At the r2SCAN molecular dynamics level, the recoil ejection of AlCl from the surface of initially bare Al(100), then modified (added Cl: 3.1 per nm²) (kick along the outward normal to the group fragment of 1 Al and 1 Cl as a whole with ligands that it shared with its neighbours, which has 6 Al-Al and 1 Cl-Al bonds to the surface and whose Al lies 3.98 Å below the highest atom, 1.27 nm² cell at 0 K, one trajectory after a recoil of 4.351 eV) shows a force pulling the fragment of 1 Al and 1 Cl back (at 15.17 fs) of 1.51 eV/Å, a force pulling the fragment of 1 Al and 1 Cl back (at 31.4 fs) of 1.67 eV/Å, a force pulling the fragment of 1 Al and 1 Cl back (at 49.19 fs) of 1.39 eV/Å, a force pulling the fragment of 1 Al and 1 Cl back (at 67.57 fs) of 1.13 eV/Å, a force pulling the fragment of 1 Al and 1 Cl back (at 93.01 fs) of 0.87 eV/Å and a force pulling the fragment of 1 Al and 1 Cl back (at 120.28 fs) of 0.76 eV/Å.